## Na6SeS5 [P31m]
r²SCAN+rVV10 results
theoretical density: 2.34 g/cc
E_hull (compound itself excluded from the hull): 14 meV per atom
cohesive energy: 3.07 eV per atom